Computed values

crystal & space group & case & theory & remark & reciprocal of the direction-averaged inverse hole effective mass [m0] \\
\hline
LaMoN$_{3}$ & P2$_{1}$/m & -1% biaxial strain in the (001) plane & r2SCAN & doubtful & 1.452 \\
IrSbTe & P213 & - & r2SCAN & - & 0.286 \\